Q: What does DFT (r2SCAN) give for Sb on Si's site at the perfect screw dislocation in Si (space group Fd-3m) (Burgers vector 1/2⟨110⟩, line along ⟨110⟩, core structure: glide set, reconstructed with a double period, one defect per 15.4 Å of line) (remark: this method missed its lab check)?
A: The binding energy to the dislocation (positive = attractive) at a Fermi level 0.21 eV above the VBM is 0.28 eV and the binding energy to the dislocation (positive = attractive) at a Fermi level 0.57 eV above the VBM is 0.28 eV.